{"compound": "hydrogenated amorphous silicon carbonitride (a-SiCN:H, 39 at.% H, Si₃₆N₂₂C₂₈H₅₄ cell)", "system": "reaction Si-H + H2S → Si-SH + H2 of one molecule with one Si-H bond, at one 1.49 Å bond picked as typical, with the attacked Si bonded to H at 1.49, N at 1.74, N at 1.75 and C at 1.88 Å, and the leaving H to 1 Si, before the molecule comes", "method": "r²SCAN+rVV10", "remark": "the glass is a bond-switching model", "Bader charge on Si at the site of attack [e]": 2.90, "leaving H Bader charge [e]": -0.68}